Simulation summary

According to r2SCAN, Y<sub>3</sub>P<sub>2</sub>S in P-3m1 has a plasma frequency of 4.15 eV, a rms Fermi velocity of 8.11 ×10⁵ m/s, a resistivity times mean free path of 23.8 ×10⁻¹⁶ Ω m², a lowest plasma frequency of 3.45 eV, a highest plasma frequency of 4.46 eV and a resistivity times mean free path along best axis of 20.8 ×10⁻¹⁶ Ω m².